CrMn2SbN [P4/mmm] was studied in r2SCAN, where its logarithmic volume derivative of the magnetic moment equals 0.65 and its incompressibility K equals 91.3 GPa.
Hf5VN6 [C2/m] was studied in r2SCAN, where its G equals 168 GPa, its Young's modulus equals 417 GPa, its ν equals 0.24, its volumetric mass density equals 12.6 g/cm^3, its incompressibility K equals 268 GPa and its Ranganathan–Ostoja-Starzewski anisotropy index equals 0.34.
Ca4AlP [P2/c] was studied in r2SCAN, where its distance between the nearest calcium and phosphorus atoms equals 2.82 Å and its distance between the nearest calcium and aluminum atoms equals 3.17 Å.
Within r2SCAN, Sc11Ag4In9 [Cmmm] is found to have a calculated band-gap energy of 0.0 eV.
V2WB6 [P6/mmm] was studied in r2SCAN, where its D(EF) equals 0.38 per eV per atom.
Ti2Mn2RhIrGe2 [P-4m2] was studied in r2SCAN, where its bulk modulus equals 231 GPa.
Within r2SCAN, Ti4C3P [P63/mmc] is found to have an ε1 at 633 nm of 5.4 and a dielectric loss factor ε″ at 633 nm wavelength of 17.
Within r²SCAN+rVV10, Cu3(TeO3)2Cl2 [C2/m] is found to have a hole DOS mass mdh of 3.3 m0, an effective density of states in the valence band at 300 K of 1.5e+20 cm⁻³ and an energy separation to the next valence band of the same spin of 0.01 eV.
Within r2SCAN, Ti4ZnBi [Cmmm] is found to have a G of 33.3 GPa, a Young's modulus of 90.4 GPa, a ν of 0.36, a volumetric mass density of 7.21 g/cm^3, an incompressibility K of 104 GPa and a Ranganathan–Ostoja-Starzewski anisotropy index of 25.
Within r²SCAN shifted to the HSE06 gap, KLiZnH4 [P63] is found to have a photon energy at which the direct absorption coefficient reaches 1 μm⁻¹ of 5.67 eV, a calculated E_onset − Eg of 0.10 eV, a photon energy at which the direct absorption coefficient reaches 10 μm⁻¹ of 5.90 eV, an absorption coefficient at 589 nm from direct transitions of 0.00 per μm and a photovoltaic efficiency limit of a 0.5 μm film from direct optical transitions of 0.0 %.
Within r2SCAN, Mg2HF3 [Amm2] is found to have an average QTAIM charge of Mg of 1.77 e, an average QTAIM charge of H of -0.80 e and an average QTAIM charge of F of -0.91 e.
CsSr2GaO4 [Cmcm] was studied in HSE06, where its calculated minimum direct band gap equals 4.08 eV and its calculated energy gap including spin-orbit interaction equals 3.95 eV.
Within r²SCAN+rVV10, La4SbAs2Se [P2/m] is found to have a 5d-projected electron count per La site in the occupied bands of 2.0, a 4f-projected electron count per La site in the occupied bands of 0.2, a La 4f-band center vs. EF (occupied states) of -2.09 eV, a 5s-projected electron count per Sb site in the occupied bands of 1.5, a Sb 5s-band center vs. EF (occupied states) of -9.02 eV and a 5p-projected electron count per Sb site in the occupied bands of 3.7.
Na3CaMgCr3Si8O24 [P2] was studied in r²SCAN+U, where its heat of formation equals -2.9 eV per atom.
Within r2SCAN, Heusler Ru2TiAl is found to have an absorptive part of the interband relative permittivity at 3 eV of 26 and an absorptive part of the interband relative permittivity at 5 eV of 11.
Tl4TeSe4 [C2/m] was studied in HSE06, where its calculated minimum direct band gap equals 0.71 eV, its calculated energy gap including spin-orbit interaction equals 0.06 eV and its calculated spin-orbit-corrected direct band-gap energy equals 0.57 eV.
Within r2SCAN, Sr4ZrTi3O12 [P4/mmm] is found to have an average Bader volume per Sr atom of 16.1 Å³, an average Bader volume per Zr atom of 9.2 Å³, an average Bader volume per Ti atom of 6.8 Å³ and an average Bader volume per O atom of 13.1 Å³.
Within r²SCAN+rVV10, Y4TeS2 [R-3m] is found to have an elastic stiffness C11 of 131 GPa, an elastic stiffness C12 of 27.4 GPa, an elastic stiffness C13 of 56.7 GPa, an elastic stiffness C33 of 125 GPa, an elastic stiffness C44 of 45.7 GPa and an elastic stiffness C14 of 20.5 GPa.
Y6PdSe3S2 [C2/m] was studied in r2SCAN, where its average QTAIM charge of Y equals 1.73 e, its average QTAIM charge of Pd equals -2.23 e, its average QTAIM charge of Se equals -1.57 e and its average QTAIM charge of S equals -1.73 e.
NbSeCl3 [P2/c] was studied in r²SCAN+rVV10, where its elastic stiffness C46 equals -1.0 GPa.
LaSc2Mg [P4mm] was studied in r2SCAN, where its EFG Vzz (La) equals -15.3 ×10²¹ V/m², its quadrupole asymmetry parameter for lanthanum equals 0.00, its magnitude of CQ(La) equals 76.4 MHz, its highest pure quadrupole resonance frequency of lanthanum equals 16.4 MHz, its EFG Vzz (Mg) equals -0.41 ×10²¹ V/m² and its quadrupole asymmetry parameter for magnesium equals 0.00.
Nb2InB [P63/mmc] was studied in r2SCAN, where its G equals 92.5 GPa, its Young's modulus equals 231 GPa, its ν equals 0.25, its volumetric mass density equals 7.83 g/cm^3, its incompressibility K equals 153 GPa and its Ranganathan–Ostoja-Starzewski anisotropy index equals 0.08.
Within r²SCAN+rVV10 shifted to the HSE06 gap, Zn2AsAt [I-42d] is found to have a n(0) of 2.77, an electronic part of the relative permittivity (εel) of 7.67, a refractive index at a wavelength of 589 nm of 3.11, a birefringence in the long-wavelength limit of 0.032, an optical birefringence at 589 nm of 0.021 and a photon energy at which the direct absorption coefficient reaches 1 μm⁻¹ of 1.67 eV.
MnAu3Zn [P21/m] was studied in r2SCAN, where its magnitude of CQ(Zn) equals 2.21 MHz and its highest pure quadrupole resonance frequency of zinc equals 0.663 MHz.
DyHoGeCl2 [P3m1] was studied in r²SCAN+rVV10, where its distance between the nearest holmium and chlorine atoms equals 2.79 Å, its distance between the nearest dysprosium and chlorine atoms equals 2.80 Å and its distance between the nearest holmium and germanium atoms equals 2.82 Å.
Within r2SCAN, CoInZrS3 [Cmcm] is found to have a me* along a of 0.35 m0, an effective mass of electrons along the crystallographic c axis of 3.3 m0 and an electron mass parallel to the b-axis of 3.7 m0.
Within r²SCAN+rVV10, Y4BiAs2Te [P2/m] is found to have a N_5p(EF) of Te in states/(eV·Te atom) of 0.065.
C6H16I2N2Pd [C2/c] was studied in r²SCAN+rVV10, where its average QTAIM charge of N equals -1.03 e, its average QTAIM charge of H equals 0.05 e, its average QTAIM charge of Pd equals 0.41 e, its average QTAIM charge of C equals 0.28 e and its average QTAIM charge of I equals -0.38 e.
Sr2HfNbO6 [P4/mmm] was studied in r2SCAN, where its bulk modulus equals 180 GPa.
HgMnAl4Se8 [P-4] was studied in r²SCAN+rVV10, where its heat of formation equals -0.9 eV per atom.
PuMn2 [R-3m] was studied in r2SCAN, where its average QTAIM charge of Pu equals 0.60 e and its average QTAIM charge of Mn equals -0.30 e.
MoNi15Al4 [P4/mmm] was studied in r2SCAN, where its magnetisation μ0M equals 0.11 T and its degree of spin polarisation at the Fermi energy equals -47 %.